The removal of one surface atom as H2O(g) on initially bare bixbyite In2O3(111), after adsorbing 13.5 H per nm² (1.78 nm² cell) was studied in HSE06//r2SCAN+rVV10 (remark: not checked against measurements; a rebuilt layer, which a real surface needn't reach; an upper bound; electrons probably enter the slab's conduction band, so it's sensitive to the cell and method; its electronic state is in doubt), where its energy of removal at the most favourable site found, using surface ligands where any are needed equals 1.09 eV.

Within LAK on r2SCAN geometries, an In atom (neighbours O at 2.10, 2.12, 2.12, 2.23, 2.42 and 2.52 Å; nearest metal Zn at 3.27 Å; 3.18 Å from the defect) at interstitial H (charge +1; as a hydroxyl; nearest metals Zn at 2.5 Å, In at 2.7 Å, In at 2.8 Å, In at 3.2 Å and In at 3.2 Å) in amorphous mixed oxide of indium, gallium and zinc in the atomic proportions 2:1:1 (remark: such values missed their lab check, which had only other elements; a learned potential made the glass) is found to have a C_Q(¹¹⁵In) of -126 MHz and a quadrupole asymmetry parameter η of 0.77.

Within HSE06 on r2SCAN geometries, an O atom (bonded to 2 In and 1 Ga; 2.65 Å from the defect) at an O vacancy holding two H (charge 0; as two H on metals; the missing O was bonded to 2 In and 2 Ga; nearest metals Ga at 2.1 Å, In at 2.1 Å, Ga at 2.2 Å, In at 2.5 Å and Ga at 3.3 Å) in In-Ga-O in the amorphous phase (In:Ga at. ratio 3:1) (remark: such values missed their lab check; a learned potential made the glass) is found to have a C_Q(¹⁷O) of 5.75 MHz.

the gas-phase reaction Ru(cyclo[CHCHCHCHN])(EtCp) + Si(OH)(NH2)3 → Ru(cyclo[CHCHCHCHN])(OSi(NH2)3) + EtCpH (second reactant: a molecular model of a silanol on nitride; surface modeled: silicon nitride; EtCpH: 1-ethylcyclopentadiene) was studied in PBE0-D3(BJ)//ωB97X-D3(BJ) (remark: not checked against measurements; the saddle lies below the separated products; another of the model's groups binds in the highest saddle, which may lie too low; part of the path wasn't followed, so the barrier may be higher), where its ΔH‡(298 K) relative to separated reactants on the singlet surface equals 153.8 kJ mol⁻¹.

An In atom (bonded to 6 O; 3.05 Å from the defect) at interstitial H (charge -1; as H on metal; nearest metals Ga at 1.6 Å, Zn at 2.1 Å, In at 3.1 Å, Zn at 3.2 Å and In at 3.3 Å) in amorphous mixed oxide of indium, gallium and zinc in the atomic proportions 3:1:2 was studied in r2SCAN (remark: not checked against measurements; a learned potential made the glass; usually not the lowest form at this charge; includes a lasting rearrangement of the glass; without the cell's charged background, about 0.2 eV higher per unit of positive charge; with the core hole its sign may differ), where its initial-state In 1s core-level shift (CLS) from the mean In binding energy in the defect-free film equals 0.55 eV and its change in the atom's initial-state In 1s binding energy on introducing the defect equals 0.35 eV.

Within LDA, scandium-doped tetragonal ZrO2 (P42/nmc), 6.25% of cation sites, with O vacancies on 1.56% (compensating) plus 3.12% (uncompensated) of O sites (stress-free, one quasi-random Zr30Sc2O61 cell) (remark: the same calculation in r2SCAN+rVV10 missed its lab check) is found to have an average clamped static dielectric constant of 38.8, a lowest eigenvalue of the clamped static dielectric tensor of 22.2, a median principal value of the static relative permittivity tensor, constant strain of 44.1 and a largest principal static dielectric constant at fixed strain of 50.1.

the gas-phase reaction cyclo[CH(CH(CH3)2)CH2CH2CH(CH3)CH2CH2] → cyclo[CH(CH3)CH2CH2CH(CHCH3)CH2CH2] + CH3 was studied in r2SCAN-D4//PBE0-D3(BJ) (remark: not checked against measurements), where its reaction enthalpy at 298 K equals 317.7 kJ mol⁻¹.

Within transition-state theory on ωB97M-V//r2SCAN+rVV10, the reaction N-H* + Ru(EtCp)2 → N-Ru(EtCp)* + EtCpH (Ru(EtCp)2 = bis(ethylcyclopentadienyl)ruthenium) at a full inhibitor layer of 1,2,4-triazole (bound by triazole + NH2* → C2H2N3* + NH3; 3.4 per nm²) on amorphous Si3N4 with 4.3 NH2 and 4.3 NH per nm² (1.16 nm² cell, gas at 10 Pa) (remark: not checked against measurements; its edge-sharing tetrahedra may be unusually reactive; one patch of a glass that a learned potential made; the slab has a lower form; with estimated vibrations) is found to have an Arrhenius activation energy referenced to the adsorbed state at 250 °C of 3.40 eV, a log10(k/s⁻¹) from the adsorbed state at 250 °C of -19.8, a log10 of the backward rate constant (s⁻¹) at 250 °C of 1.1, an Ea for desorption of the gaseous product (Arrhenius, 250 °C) of 0.79 eV, a lg(k_des/s⁻¹) for gaseous product desorption, T = 250 °C of 10.8 and a log10 of the reaction probability per surface collision at 250 °C of -29.4.

Within PBE0-D3(BJ)//ωB97X-D3(BJ), the gas-phase dissociative electron attachment e⁻ + Mo(MeCp)2 → Mo(MeCp)⁻ + MeCp (remark: not checked against measurements) is found to have a thermochemical threshold Eth(0 K) of 4.41 eV.

Within r2SCAN+rVV10//rev-vdW-DF2, the (011) facet of NiSi [Pnma] (outer planes as cut: Ni2/Ni2/Si2/Si2 at depths of 0.0/0.4/1.1/2.1 Å, axes: 5.2 × 3.4 × 5.6 Å) (remark: not checked against measurements) is found to have a surface energy (at mid-range chemical potentials) of 3.15 J/m².

S-site In in free-standing 2H-MoS2 single layer was studied in rev-vdW-DF2 (remark: not checked against measurements), where its formation energy in the 0 charge state from solid In and α-S equals 2.81 eV.

gaseous Si(OH) (name: hydroxosilicon) was studied in binary-encounter-Bethe (BEB) theory on Hartree-Fock orbitals with an ωB97M-V threshold (remark: not checked against measurements), where its total electron ionization (EI) cross-section maximum equals 5.62 Å² and its electron energy at the ionization cross section maximum equals 61 eV.

the gas-phase dissociation PhPO3H2 → C6H6O2P (SMILES O=[P](O)c1ccccc1) + OH (parent molecule: phenylphosphonic acid) was studied in r2SCAN-D4//ωB97X-D3(BJ) (remark: not checked against measurements), where its ΔE_diss(0 K) equals 4.78 eV.

SrHg [Pm-3m] was studied in RPBE + Boltzmann transport with electron-phonon scattering (remark: the same calculation in r2SCAN missed its lab check), where its phonon-limited electrical resistivity at 295 K equals 22.0 μΩ-cm and its phonon-limited electron mean free path at 295 K, calculated as ρλ divided by the phonon-limited resistivity equals 6.84 nm.

An O atom (bonded to 2 In and 1 Ga; 2.70 Å from the defect) at an O vacancy (charge 0; the missing O was bonded to 2 In and 1 Ga; nearest metals In at 1.8 Å, In at 2.3 Å, Ga at 2.6 Å, Ga at 3.0 Å and Ga at 3.3 Å) in amorphous In-Ga-Zn oxide (In:Ga:Zn = 3:2:1) was studied in LAK on r2SCAN geometries (remark: such values missed their lab check; a learned potential made the glass; it may ionize in a larger cell), where its C_Q(¹⁷O) equals 6.15 MHz.

Within r2SCAN, Be-doped tetragonal (P42/nmc) HfO2 with Be on 3.12% of cation sites and compensating vacancies on 1.56% of O sites (clamped to the polar phase's (001) plane at -2% biaxial strain, in its own lowest orientation, one quasi-random Hf31BeO63 cell) (remark: the same calculation in r2SCAN+rVV10 missed its lab check; the tetragonal cell is distorted, and is tetragonal only on average) is found to have an average clamped static dielectric constant of 32.1, a static relative permittivity perpendicular to the film plane, strain held fixed, 4-fold axis lying in the plane of 38.0, a lowest eigenvalue of the clamped static dielectric tensor of 18.2, a median principal value of the static relative permittivity tensor, constant strain of 36.0 and a largest principal static dielectric constant at fixed strain of 42.1.

Within r2SCAN+rVV10, a free-standing (001) film of 4 cation layers cut from tetragonal (P42/nmc) Hf0.5Zr0.5O2 (indexed on a 3.6 × 3.6 × 5.2 Å cell, Hf and Zr in alternate planes, with 2 H2O taken up on each face per 26 Å² cell) (remark: not checked against measurements; it may have no barrier to the lower form; sensitive to the arrangement of H; only metastable) is found to have a cation sublattice layer spacing L1–L2 (L1 at the face with the higher vacuum level E_vac) of 2.546 Å, a cation sublattice layer spacing L2–L3 (L1 at the face with the higher vacuum level E_vac) of 2.542 Å and a cation sublattice layer spacing L3–L4 (L1 at the face with the higher vacuum level E_vac) of 2.552 Å.

Within r2SCAN+rVV10, Hf0.5Zr0.5O2:(Y,Ta) in the polar Pca2₁ phase, on 6.25% and 6.25% of cation sites respectively ((001) film at 0% biaxial strain, one quasi-random Hf14Zr14Y2Ta2O64 cell, single domain, axis 1 the long one and 3 along the polarization as counted from fluorite) (remark: not checked against measurements) is found to have an effective d33 of a film clamped by its substrate, along the film normal of -4.11 pm/V.

An O atom (neighbours Ga at 1.82 Å (which has 4 O), In at 2.11 Å (6 O), In at 2.14 Å (6 O); 3.88 Å from the defect) at an O vacancy (charge 0; the missing O was bonded to 1 In and 2 Ga; nearest metals Ga at 1.6 Å, Ga at 1.8 Å, In at 2.2 Å, Ga at 3.2 Å and Ga at 3.5 Å) in amorphous In-Ga oxide (In:Ga = 1:2) was studied in HSE06 ΔSCF on r2SCAN geometries (remark: not checked against measurements; a learned potential made the glass), where its O 1s binding energy relative to the average for oxygen in the defect-free film equals -0.23 eV.

Ga3Rh [Cmcm] (r2SCAN structure, axes a < c < b) was studied in PBEsol, where its product of bulk resistivity and electron mean free path for current along a, with constant mean free path equals 20.5 ×10⁻¹⁶ Ω m², its b-axis ρ₀λ figure of merit in the constant-mean-free-path approximation equals 14.1 ×10⁻¹⁶ Ω m², its product of bulk resistivity and electron mean free path for current along c, with constant mean free path equals 13.9 ×10⁻¹⁶ Ω m² and its ratio λ/⟨σ⟩ of mean free path to direction-averaged conductivity (constant λ) equals 15.6 ×10⁻¹⁶ Ω m².

Within r2SCAN + a wind-force scattering model, the impurity-diffusion jump of one titanium atom into a neighboring rhodium vacancy in Rh [Fm-3m] (2.69 Å jump with fractional vector 0, 0.5, 0.5) (remark: this method missed its lab check; its sign is often wrong in transition metals) is found to have an electron-wind coefficient K = Z*_wind ρ for current along the jump (negative for a push along the electron flow) of 74 μΩ-cm.

the dissociation step *Ti(NH3)Br → *TiBr + *NH3 on the (100) facet of TiN terminated by both N and Ti was studied in optB88-vdW//rev-vdW-DF2 (remark: the same calculation in rev-vdW-DF2 missed its lab check), where its intrinsic activation energy of the surface step, from the adsorbed reactant equals 0.54 eV.

gaseous ZnMe(SMe) (name: (methanethiolato)(methyl)zinc) was studied in PBE0-D3(BJ)//ωB97X-D3(BJ) (remark: not checked against measurements), where its vertical ionization potential equals 8.61 eV and its adiabatic ionisation energy equals 8.44 eV.

The reaction Zn(NMe2)2* → Zn vacancy + Zn(NMe2)2(g) at a top Zn atom (originally bonded to 4 F and 1 O) on fluorinated wurtzite ZnO(10-10), with 11.9 F per nm² (1.34 nm² cell) was studied in HSE06-D3(BJ)//r2SCAN+rVV10 (remark: not checked against measurements; the last uptake includes an O atom's return to its site; the surface is metastable, as it has a lower form), where its energy to desorb the etch product equals 3.50 eV.